First-principles data

DFT (PBEsol) run on Zr4MoN4 (I4/m, No. 87) finished: R(589 nm) = 54.47 %, optical constant n at 589 nm = 3.083, imaginary part of the refractive index at 589 nm = 3.227, optical constant n at 193 nm = 2.311, imaginary part of the refractive index at 193 nm = 1.823
DFT (PBEsol) run on La2PdAs2 (P6_3/mmc, No. 194), 1.5 GPa finished: R(589 nm) = 38.28 %, optical constant n at 589 nm = 3.460, imaginary part of the refractive index at 589 nm = 1.591, optical constant n at 193 nm = 1.751, imaginary part of the refractive index at 193 nm = 2.300
DFT (r2SCAN) run on RhPtAl2 (P4/mmm, No. 123) finished: R(589 nm) = 41.90 %, optical constant n at 589 nm = 2.054, imaginary part of the refractive index at 589 nm = 2.194, optical constant n at 193 nm = 2.214, imaginary part of the refractive index at 193 nm = 1.467
optPBE-vdW run on InGeP (P6_3mc, No. 186) finished: R(589 nm) = 64.45 %, optical constant n at 589 nm = 3.853, imaginary part of the refractive index at 589 nm = 4.450, optical constant n at 193 nm = 0.581, imaginary part of the refractive index at 193 nm = 2.188
TPSS run on LiCoN (Pmn21) finished: R(589 nm) = 55.34 %, optical constant n at 589 nm = 3.086, imaginary part of the refractive index at 589 nm = 3.309, optical constant n at 193 nm = 1.685, imaginary part of the refractive index at 193 nm = 1.702
DFT (PBEsol) run on Nb6CoRh (Pm-3, No. 200) finished: R(589 nm) = 67.28 %, optical constant n at 589 nm = 3.476, imaginary part of the refractive index at 589 nm = 4.740, optical constant n at 193 nm = 1.294, imaginary part of the refractive index at 193 nm = 2.793
DFT (PBEsol) run on CdZn3O4 (P-4m2, No. 115), (001) plane strained biaxially by -2.25% finished: R(589 nm) = 14.43 %, optical constant n at 589 nm = 2.064, imaginary part of the refractive index at 589 nm = 0.510, optical constant n at 193 nm = 2.010, imaginary part of the refractive index at 193 nm = 0.576, energy at which optical absorption first reaches 10 per micrometre = 1.592 eV
DFT (PBEsol) run on Ga5N2AsSb2 (I-4m2, No. 119) finished: R(589 nm) = 29.96 %, optical constant n at 589 nm = 3.123, imaginary part of the refractive index at 589 nm = 0.914, optical constant n at 193 nm = 1.490, imaginary part of the refractive index at 193 nm = 2.349
DFT (r2SCAN) run on FeAg3F7 (Cmmm, No. 65), sheared by +3.6% between the [100] and [001] axes finished: R(589 nm) = 9.971 %, optical constant n at 589 nm = 1.368, imaginary part of the refractive index at 589 nm = 0.686, optical constant n at 193 nm = 1.639, imaginary part of the refractive index at 193 nm = 0.474
hybrid DFT (HSE06) run on CsFeO6I (P312), at 5 GPa finished: R(589 nm) = 10.88 %, optical constant n at 589 nm = 1.984, imaginary part of the refractive index at 589 nm = 0.000, optical constant n at 193 nm = 2.010, imaginary part of the refractive index at 193 nm = 0.549
DFT (r2SCAN) run on PdPtCu2O4 (P2/m, No. 10) finished: R(589 nm) = 66.53 %, optical constant n at 193 nm = 1.052, imaginary part of the refractive index at 193 nm = 1.183
DFT (r2SCAN) run on T′-La2CuO4 (I4/mmm), +3.6% shear strain between [001] and [110] finished: R(589 nm) = 7.599 %, optical constant n at 589 nm = 1.714, imaginary part of the refractive index at 589 nm = 0.232, optical constant n at 193 nm = 2.392, imaginary part of the refractive index at 193 nm = 1.001
DFT (PBEsol) run on antiperovskite Sc3InN (Pm-3m), +1.5% uniaxial strain along [001], other dimensions held finished: R(589 nm) = 52.64 %, optical constant n at 589 nm = 4.186, imaginary part of the refractive index at 589 nm = 2.909, optical constant n at 193 nm = 1.169, imaginary part of the refractive index at 193 nm = 1.972
DFT (r2SCAN) run on Mg3LiAg2 (P4/mmm, No. 123) finished: R(589 nm) = 58.93 %, optical constant n at 589 nm = 2.262, imaginary part of the refractive index at 589 nm = 3.375, optical constant n at 193 nm = 0.464, imaginary part of the refractive index at 193 nm = 1.321
DFT (LDA) run on L10 NbIr finished: R(589 nm) = 59.70 %, optical constant n at 589 nm = 4.752, imaginary part of the refractive index at 589 nm = 3.752, optical constant n at 193 nm = 1.176, imaginary part of the refractive index at 193 nm = 2.684
DFT (r2SCAN) run on Zr4NiGe (P4/mcc), at 6 GPa finished: R(589 nm) = 57.91 %, optical constant n at 589 nm = 2.977, imaginary part of the refractive index at 589 nm = 3.532, optical constant n at 193 nm = 1.658, imaginary part of the refractive index at 193 nm = 2.443